Calculated properties

ωB97M-V/SMD//B3LYP-D4 with 12 explicit outer waters and a learned potential's vibrations predicts that the aqueous conversion of [Pd(SO4)2(H2O)2]²⁻ (square planar, singlet, ligand bound by 2 sulfuryl O) to [Pd(SO4)2(H2O)]²⁻ (square planar, singlet, ligand bound by 3 sulfuryl O) (balanced by liquid water; ligand, in any protonation state: sulfate) (remark: not checked against measurements; unsure by about 10 kJ/mol) has a standard Gibbs energy change at 25 °C of 9.0 kJ/mol.
RPBE predicts that diffusion of the interstitial B along the Σ3 (111)[1-10] symmetric tilt grain boundary in CsCl-type RuAl (remark: not checked against measurements; some host atoms leave their sites in the lowest form) has a ΔEm ([11̄0]) of 0.79 eV, a ΔEm ([112̄]) of 0.79 eV, a migration barrier along the easiest direction, referenced to bulk of -0.50 eV and a migration barrier in the easiest direction minus the bulk's, plus the segregation energy of -0.60 eV.
HSE06 hybrid DFT predicts that a substitutional La impurity at the Zr site adjacent to a substitutional La impurity at the Zr site in ordered Hf₀.₅Zr₀.₅O₂ [Pc, monoclinic] (polar orthorhombic phase, Hf and Zr in alternate (001) planes, charge -1, spin 1/2, about C1 symmetry, nucleus: O with 1 O at 2.06 Å, 1 Hf at 2.08 Å, 1 Zr at 2.12 Å and 1 La at 2.30 Å, with the most spin) (remark: this charge is never the stable one) has a smallest-magnitude principal value of the ¹⁷O hyperfine tensor of 24.1 MHz, a ¹⁷O principal hyperfine coupling constant (middle by magnitude) of 24.9 MHz, a ¹⁷O HFC principal value Aii (greatest in magnitude) of -234 MHz and a core-polarisation term of the isotropic ¹⁷O HFCC of 74.1 MHz.
DD-r²SCAN predicts that Al on Ge's site next to a vacancy of Ge in diamond-cubic Ge [Fd-3m] (in its lowest form at each charge) has a ΔV_rel (q = -3, EF = EV) of -24.7 Å³, a ΔV_rel (q = -3, EF = EC) of -48.0 Å³, a biaxial strain coefficient of the formation energy ((001) plane, tensile strain positive) in charge state -3, Fermi energy at the valence-band maximum of 148 meV/%, a lowest slope of formation energy vs. tensile strain among defect orientations, uniaxial stress along [110], charge -3, Fermi level at the valence band maximum of -4 meV/% and a max ∂E_form/∂ε for [110] uniaxial stress, tension positive, maximum taken over orientations, charge state q = -3, εF = VBM of 149 meV/%.
RPBE//rev-vdW-DF2 gives a SiHI₂ adsorbate on Si-terminated NbSi₂(101̄2) bearing 5.2 I atoms nm⁻² (cell cross-section 1.53 nm^2) (remark: the same calculation in rev-vdW-DF2 missed its lab check on clean surfaces; the surface itself rearranges) an E_f [HI(g)/SiH₄(g)/H₂(g) reference] of -0.55 eV.
r²SCAN+rVV10 predicts that wurtzite GaN with 4.17% of the anions replaced by As (stress-free conditions, Ga₄₈N₄₆As₂ computational cell, concerted polarization reversal of the whole cell via the layered hexagonal geometry) has a volume per cation site (TS) of 23.19 Å³, an axial ratio c/a of the saddle-point configuration of 1.460 and a calculated energy band gap (at the transition state) of 1.58 eV.
r²SCAN+rVV10 predicts that rock salt AlN with Be on 4.17% of the cation sites and Ti on 4.17% of the cation sites (stress-free, one quasi-random Al44Be2Ti2N48 cell) has a cell volume normalised by the number of cation sites of 16.51 Å³.
r²SCAN+rVV10 gives a shorted MIM structure with nickel-terminated NiAl(001) plates and a (001)-oriented P4mm PbZr₀.₅Ti₀.₅O₃ insulator (16 cation planes thick, ending in (Zr,Ti)O2 below and PbO above, ordered alloy, CsCl-type NiAl strained to fit the film, abrupt single-domain model, polarized toward the top interface, planes counted from the interface that the polarization points away from) (remark: not checked against measurements) a polar cation–anion off-centring along the film normal in cation layer 7 of 0.34 Å, a polar cation–anion off-centring along the film normal in cation layer 8 of 0.45 Å, a polar cation–anion off-centring along the film normal in cation layer 9 of 0.34 Å, a polar cation–anion off-centring along the film normal in cation layer 10 of 0.45 Å, a polar cation–anion off-centring along the film normal in cation layer 11 of 0.34 Å and a polar cation–anion off-centring along the film normal in cation layer 12 of 0.45 Å.
HSE06 on r²SCAN geometries predicts that an In atom (bonded to 5 O; 3.61 Å from the defect) at an O vacancy holding two H (charge 0; as two H on metals; the missing O was bonded to 2 Ga; nearest metals Ga at 1.7 Å, Ga at 1.9 Å, Ga at 2.6 Å, In at 3.4 Å and In at 3.5 Å) in In-Ga-O in the amorphous phase (In:Ga at. ratio 1:2) (remark: such values missed their lab check, which had only other elements; a learned potential made the glass; includes a lasting rearrangement of the glass) has a ¹¹⁵In NQCC (C_Q) of -216 MHz.
r²SCAN molecular dynamics predicts that a recoiling Al atom in AlF3 (α-AlF3 structure, bonded to 6 F, 176-atom cell at 0 K, kicked about 3° off [11-20], 38° from pointing at a bonded neighbour, on a line that passes 0.2 Å from the Al atom 4.8 Å ahead, one trajectory after a recoil of 61.6 eV) has an excess potential energy over the defect-free crystal at t = 406.91 fs of 20.00 eV and an excess potential energy over the defect-free crystal at t = 607.14 fs of 15.94 eV.
PBEsol on r²SCAN geometries gives a substitutional Mn impurity at the vanadium site in V₂AlC (vanadium aluminum carbide) [P6₃/mmc, hexagonal] (remark: not checked against measurements) a Mn impurity formation energy, referenced to bulk Mn and bulk V of 0.97 eV.
r2SCAN meta-GGA gives S substituting for Cu at the coincidence interface of Al-terminated θ-CuAl2(001) with Ta-terminated WC-type TaN(0001) (one solute atom per 1.08 nm², matched at 3:15 surface cells, rotated by 15°, TaN strained by 0.1% and -3.7%) (remark: not checked against measurements; an idealized interface, with no sites tried inside the TaN; the fracture surfaces are metastable; may depend strongly on the coverage; the host has moments that may be an artifact; the conductor would break within itself first) a free-surface segregation energy from its most stable form, off the lattice sites beside an empty Cu site, in bulk CuAl2 (negative if bound) (solute on the CuAl2 fracture surface) of -3.44 eV.